Calculations on fluorine incorporated on the selenium sublattice (F_{Se}) in tetragonal Y2Hf2O5Se2 (I4/mmm) with r2SCAN with HSE06 band edges yield a trap level Et − Ev (+/0) of 3.06 eV and a trap depth Ec − Et (+/0) of 0.04 eV.

Calculations on Se on P's site in In3AsP2 (Cc) (site 4a at 0.38 0.42 0.13) with DD-RSH-CAM yield a trap level Et − Ev (+/0) of 1.12 eV and a trap depth Ec − Et (+/0) of 0.00 eV.

With r2SCAN with HSE06 band edges, we obtain for Co on Mg's site in MgGeP2 (I-42d) a trap level Et − Ev (+/0) of 0.16 eV, a trap depth Ec − Et (+/0) of 1.95 eV, a trap level Et − Ev (0/−) of 1.41 eV and a trap depth Ec − Et (0/−) of 0.70 eV.

Calculations on O vacancy in BaZn2O3 (Immm) (site 4j at 0.5 0 0.21) with r2SCAN with HSE06 band edges (remark: further charges may be stable) yield a trap level Et − Ev (2+/0) of 2.41 eV and a trap depth Ec − Et (2+/0) of 0.74 eV.

With r2SCAN with HSE06 band edges, we obtain for aluminum incorporated on the zinc sublattice (Al_{Zn}) in 6H-zinc sulphide (P6_3mc) (Wyckoff site 2b, x = 1/3, y = 2/3, z = 0.17) a trap level Et − Ev (+/0) of 3.35 eV and a trap depth Ec − Et (+/0) of 0.04 eV. Experiment gives ZnS (phase not stated) a defect level below the conduction band of 0.1 eV (for Al, donor, approximate) and a defect level below the conduction band of 0.1 eV (for Al, donor, Al on Zn site).

With DFT (r2SCAN), we obtain for Ge on Si's site next to a vacancy of Si in 4H-SiC (P63mc) (remark: Ge_Si–v_Si can rearrange into a lower defect) a trap level Et − Ev (−/2−) of 2.01 eV and a trap level Et − Ev (2−/3−) of 2.38 eV.

Calculations on potassium incorporated on the barium sublattice (K_{Ba}) in CaAl2Si2-type BaMg2As2 (P-3m1) with hybrid DFT (HSE06) yield a trap level Et − Ev (0/−) of 0.04 eV and a trap depth Ec − Et (0/−) of 1.63 eV.

Calculations on a missing phosphorus atom (v_{P}) in monoclinic LiTlHPO3 (C2) with r2SCAN+rVV10 with HSE06 band edges yield a trap level Et − Ev (+/0) of 0.87 eV, a trap depth Ec − Et (+/0) of 4.26 eV, a trap level Et − Ev (0/−) of 2.07 eV, a trap depth Ec − Et (0/−) of 3.07 eV, a trap level Et − Ev (2−/3−) of 3.42 eV and a trap depth Ec − Et (2−/3−) of 1.72 eV.

Calculations on F on O's site in zircon-type ScVO4 (I41/amd) with r2SCAN with HSE06 band edges (remark: further charges may be stable) yield a trap level Et − Ev (+/0) of 3.02 eV and a trap depth Ec − Et (+/0) of 1.14 eV.

With hybrid DFT (HSE06), we obtain for magnesium incorporated on the aluminum sublattice (Mg_{Al}) in tetragonal ZnAl2GeN4 (I-42m) (remark: further charges may be stable) a trap level Et − Ev (0/−) of 0.54 eV and a trap depth Ec − Et (0/−) of 3.69 eV.

Calculations on La on Ba's site in Ba2ZnSb2 (Ibam) with r2SCAN+rVV10 with HSE06 band edges yield a trap level Et − Ev (+/0) of 0.77 eV and a trap depth Ec − Et (+/0) of 0.03 eV.

Calculations on a missing fluorine atom (v_{F}) in monoclinic In2GaF5 (C2/c) (frac. coords [0.06, 0.31, 0.16], Wyckoff symbol 8f) with r2SCAN+rVV10 with HSE06 band edges yield a trap level Et − Ev (+/−) of 1.84 eV and a trap depth Ec − Et (+/−) of 1.07 eV.

With r2SCAN+rVV10 with HSE06 band edges, we obtain for Se vacancy in AgCu2TaSe4 (P-42m) a trap level Et − Ev (+/0) of 0.05 eV, a trap depth Ec − Et (+/0) of 2.26 eV, a trap level Et − Ev (0/−) of 1.88 eV and a trap depth Ec − Et (0/−) of 0.43 eV.

Calculations on Al on Zn's site in Cu2ZnSnSe3S (P1) with DD-RSH-CAM yield a trap level Et − Ev (+/0) of 1.21 eV and a trap depth Ec − Et (+/0) of 0.00 eV.

Calculations on antisite zinc on the indium sublattice (Zn_{In}) in monoclinic Cu2ZnIn2S5 (Cm) (on the 2a site, fractional coordinates 0.8, 0, 0.82) with r2SCAN with HSE06 band edges yield a trap level Et − Ev (0/−) of 0.09 eV and a trap depth Ec − Et (0/−) of 1.07 eV.

Calculations on nitrogen incorporated on the sulfur sublattice (N_{S}) in tetragonal Ag2MgSnS4 (I-4) with DD-RSH-CAM yield a trap level Et − Ev (0/−) of 1.20 eV and a trap depth Ec − Et (0/−) of 1.34 eV.

With r2SCAN+rVV10 with HSE06 band edges, we obtain for Mg on Sn's site in MgHgSn2P4 (I-4) (site 2d at 0 0.5 0.75) (remark: further charges may be stable) a trap level Et − Ev (−/2−) of 0.37 eV and a trap depth Ec − Et (−/2−) of 0.98 eV.

With r2SCAN with HSE06 band edges, we obtain for antisite sulfur on the zinc sublattice (S_{Zn}) in orthorhombic Hg2ZnS3 (Cmc2_1) (remark: further charges may be stable) a trap level Et − Ev (3+/2+) of 0.13 eV, a trap depth Ec − Et (3+/2+) of 1.12 eV, a trap level Et − Ev (2+/+) of 0.43 eV, a trap depth Ec − Et (2+/+) of 0.82 eV, a trap level Et − Ev (+/0) of 0.83 eV and a trap depth Ec − Et (+/0) of 0.43 eV.

With r2SCAN+rVV10 with HSE06 band edges, we obtain for fluorine incorporated on the selenium sublattice (F_{Se}) in tetragonal Cd4BeSe5 (I-4) (Wyckoff site 8g, x = 0.09, y = 0.82, z = 0.78) a trap level Et − Ev (+/−) of 1.41 eV and a trap depth Ec − Et (+/−) of 0.56 eV.

Calculations on Li vacancy in Li4SrP2 (R-3m) (site 6c at 0 0 0.43) with hybrid DFT (HSE06) yield a trap level Et − Ev (0/−) of 0.04 eV and a trap depth Ec − Et (0/−) of 1.61 eV.

Calculations on chromium incorporated on the yttrium sublattice (Cr_{Y}) in monoclinic Y(SeO3)F (P2_1/m) with r2SCAN with HSE06 band edges yield a trap level Et − Ev (−/2−) of 4.43 eV and a trap depth Ec − Et (−/2−) of 1.07 eV.

Calculations on zirconium incorporated on the yttrium sublattice (Zr_{Y}) in monoclinic Ba2Y2O5 (C2/m) with DD-RSH-CAM yield a trap level Et − Ev (+/0) of 5.68 eV and a trap depth Ec − Et (+/0) of 0.04 eV.

Calculations on hafnium incorporated on the lanthanum sublattice adjacent to a missing lanthanum atom (Hf_{La}–v_{La}) in hexagonal lanthana with hybrid DFT (HSE06) (remark: Hf_La–v_La(-4) may not be converged) yield a trap level Et − Ev (3−/4−) of 5.18 eV and a trap depth Ec − Et (3−/4−) of 0.13 eV.

Calculations on phosphorus incorporated on the sulfur sublattice (P_{S}) in orthorhombic KNaS (Pnma) with hybrid DFT (HSE06) (remark: further charges may be stable) yield a trap level Et − Ev (3+/0) of 0.68 eV, a trap depth Ec − Et (3+/0) of 2.94 eV, a trap level Et − Ev (0/−) of 2.05 eV and a trap depth Ec − Et (0/−) of 1.56 eV.